First-principles data

Formula, Symmetry, System, Theory, Remark, Result, observed
RbScGeBr6, P312, -, r2SCAN, -, direction-averaged optical dielectric constant 3.477; zero-frequency electronic refractive index (directional average) 1.865; birefringence n_∥ − n_⊥ relative to the optic axis -0.280, -
ordered Rb0.5Na0.5CdP, P4mm, -, r2SCAN, doubtful, direction-averaged optical dielectric constant 8.113; zero-frequency electronic refractive index (directional average) 2.848, -
ordered Mg0.25Cd0.75Se0.25Te0.75, Pmm2, -2% [010] uniaxial strain, r2SCAN, doubtful, direction-averaged optical dielectric constant 6.602; zero-frequency electronic refractive index (directional average) 2.569, -
Ca3AsIBr2, P4/mmm, -, PBEsol, doubtful, direction-averaged optical dielectric constant 5.619; zero-frequency electronic refractive index (directional average) 2.370, -
K2TeBr4I2, I4/m, on the lattice of Rb2TeBr4I2, SOGGA11, -, direction-averaged optical dielectric constant 2.789; zero-frequency electronic refractive index (directional average) 1.670; birefringence n_∥ − n_⊥ relative to the optic axis 0.109, -
CsRbLi4P2, Pmm2, -, PBEsol, doubtful, direction-averaged optical dielectric constant 6.001; zero-frequency electronic refractive index (directional average) 2.450, -
HgPb2Br4, C2/m, -, PBEsol, doubtful, direction-averaged optical dielectric constant 5.510; zero-frequency electronic refractive index (directional average) 2.347, -
ZnSe, Cm, -, PBEsol, doubtful, direction-averaged optical dielectric constant 7.310; zero-frequency electronic refractive index (directional average) 2.704, "ZnSe (cubic, F-43m): electronic permittivity = 5.9; ZnSe (phase not stated): refractive index = 2.39 (single crystal, at 10600 nm, cubic)"
Ga2SSe2, I41md, -, N12, -, direction-averaged optical dielectric constant 5.375; zero-frequency electronic refractive index (directional average) 2.318; birefringence n_∥ − n_⊥ relative to the optic axis -0.056, -
Fr2AgBiBr3Cl3, Fmm2, -, r2SCAN, -, direction-averaged optical dielectric constant 4.167; zero-frequency electronic refractive index (directional average) 2.041, -
Mg2RuH6, Fm-3m, -, EV93, -, direction-averaged optical dielectric constant 4.899; zero-frequency electronic refractive index (directional average) 2.213; birefringence n_∥ − n_⊥ relative to the optic axis 0.000, -
CsCdAs, C2/m, at the lattice parameters of CsZnAs, r2SCAN, doubtful, direction-averaged optical dielectric constant 7.359; zero-frequency electronic refractive index (directional average) 2.713, -